Calculated properties

r2SCAN predicts that CeFe4Sb12 skutterudite has a Bader volume averaged over Ce sites of 22.0 Å3, a Bader volume averaged over Fe sites of 13.3 Å3 and a Bader volume averaged over Sb sites of 25.5 Å3.
r2SCAN gives Cu4GaZn5 [C2/m] an unscreened free-carrier plasma energy ħω_p of 7.08 eV, a minimum unscreened ħω_p over polarizations of 5.90 eV, a lowest bulk plasmon energy of 13.35 eV, a quasi-static Q_LSPR (−ε1/ε2) at 633 nm of 1.2, a solar absorptance of an opaque sample of 23 % and a VLT (10 nm film) of 24 %.